Computed values

When monoclinic Cu₅PtCl₁₂ (C2/m) is calculated with r2SCAN+U+rVV10, the opposite-spin valence band edge below the VBM is 0.13 eV and the opposite-spin CBM relative to the overall CBM is 0.61 eV.